- bare Mo(110), MoO2Cl2 adsorbed on a full inhibitor layer of benzotriazole (bound by benzotriazole → C6H5N3*; 2.0 per nm²), less one molecule per cell,, 1.54 nm² cell: r2SCAN+rVV10 minimum interatomic distance between O of the adsorbed molecule and Mo of the substrate surface 2.10 angstrom, min. d(Mo···Mo) between adsorbate and surface 2.63 angstrom, height of the precursor's Mo relative to the undisturbed layer's topmost non-H atom -0.2 angstrom, Q_Bader(adsorbate) -1.85 e